Computed values

cyclo[CH2CH2CH2CH2CH2] adsorbate on the Al/Cu-terminated (001) surface of CuAl in its η2 phase (axis setting b < c < a)
functional: optB88-vdW//rev-vdW-DF2
remark: the same calculation in rev-vdW-DF2 missed its lab check
adsorption energy, with more negative values meaning stronger binding: -0.51 eV
formation energy w.r.t. CH4(g) + H2(g): 2.97 eV

CO2 adsorbed on the hydroxylated bixbyite In2O3 (111) surface (3.4 bridging OH nm⁻²), coverage 0.56 per nm², intact
functional: HSE06-D3//r2SCAN+rVV10
remark: not checked against measurements; a bond of the surface opens
E_ad (negative values indicate attraction to the surface): -1.02 eV

N2O bound to hydroxylated monoclinic HfO2(001), areal density of bridging OH 7.6/nm², coverage 0.95 per nm², intact
functional: rev-vdW-DF2//r2SCAN+rVV10
remark: not checked against measurements
E_ad (negative values indicate attraction to the surface): -0.27 eV

N2 at Al-terminated ZrAl3(110) (D0₂₃ phase)
functional: RPBE//rev-vdW-DF2
remark: the same calculation in rev-vdW-DF2 missed its lab check
adsorption energy, with more negative values meaning stronger binding: 0.07 eV
formation energy w.r.t. NH3(g) + H2(g): 1.68 eV

O2(ads) on clean Cu(110), coverage 0.93 per nm², intact
functional: RPBE
remark: the same calculation in r2SCAN+rVV10 missed its lab check; at best metastable, as a reacted form is lower in r2SCAN+rVV10
E_ad (negative values indicate attraction to the surface): -1.00 eV

HF adsorbed on the Si-terminated NbSi2(10-12) surface pre-covered by 16.3 F nm⁻², 1.53 nm² cell
functional: r2SCAN+rVV10//rev-vdW-DF2
remark: the same calculation in rev-vdW-DF2 missed its lab check on clean surfaces; the surface itself rearranges; the layer has a lower arrangement that the search missed; may include a further rebuilding of the surface
adsorption energy, with more negative values meaning stronger binding: -0.32 eV
change in adsorption energy relative to the clean surface (positive = weaker binding): -0.08 eV

adsorbed O2 on Ru(0001) with preadsorbed C2H5 at 4.9 per nm², 1.02 nm² cell
functional: optB88-vdW//rev-vdW-DF2
remark: the same calculation in rev-vdW-DF2 missed its lab check on clean surfaces; an adsorbed state may be short-lived; the layer has a lower arrangement that the search missed; the search may have missed a lower arrangement of the layer
adsorption energy, with more negative values meaning stronger binding: -1.23 eV

Cu(hfac)(vtms) adsorbed on Al/Cu-terminated θ-CuAl2(101), hfac: hexafluoroacetylacetonate, vtms: vinyltrimethylsilane, SiC5H12
functional: optB88-vdW//rev-vdW-DF2
remark: the same calculation in rev-vdW-DF2 missed its lab check; some starts fell apart, so it may be short-lived
adsorption energy, with more negative values meaning stronger binding: -2.48 eV
formation energy relative to Cu(s), CH4(g), SiH4(g), H2O(g), HF(g) and H2(g): 10.07 eV